Computed values

4H-SiC [P63mc], F on C's site, 4H polytype, hexagonal (h) C site, charge -1, F relaxed off the site, no free-carrier scattering, averaged over directions / PBEsol (partly with r2SCAN force constants) + T-matrix and Boltzmann transport (remark: the same calculation in r2SCAN missed its lab check on dopants that give free carriers; the defect's scattering is probably a little low; from a small supercell, whose images affect the defect strongly) / critical defect concentration for a 10% drop in κ_L at room temperature: 1.7e+18 cm^-3 / critical defect concentration for a 50% drop in κ_L at room temperature: 3.4e+19 cm^-3
wurtzite AlN, Ag_Al, q = -2, w/o free-carrier scattering, directional avg. / r2SCAN + T-matrix and Boltzmann transport (remark: this method missed its lab check on dopants that give free carriers; the defect's scattering is probably a little low) / critical defect concentration for a 10% drop in κ_L at room temperature: 2.4e+18 cm^-3 / critical defect concentration for a 50% drop in κ_L at room temperature: 4.3e+19 cm^-3
ZnInGaO₄ [R3m, #160], P_O, ordered structure, O site coordinated by 3 Ga and 1 Zn, -1 charge state, electron-phonon scattering neglected, directionally averaged / r2SCAN + T-matrix and Boltzmann transport (remark: this method missed its lab check on dopants that give free carriers; the defect's scattering is probably a little low; the real, disordered material conducts heat much less well) / critical defect concentration for a 10% drop in κ_L at room temperature: 1.5e+19 cm^-3 / critical defect concentration for a 50% drop in κ_L at room temperature: 3.7e+20 cm^-3
zinc-blende GeSi [F-43m], interstitial Ni, ordered model, neutral / HSE06 (partly with r2SCAN force constants) + T-matrix and Boltzmann transport (remark: the same calculation in r2SCAN missed its lab check; the real, disordered material conducts heat much less well; rough, as an atom is too loosely held to be harmonic) / critical defect concentration for a 10% drop in κ_L at room temperature: 5.1e+18 cm^-3 / critical defect concentration for a 50% drop in κ_L at room temperature: 7.3e+19 cm^-3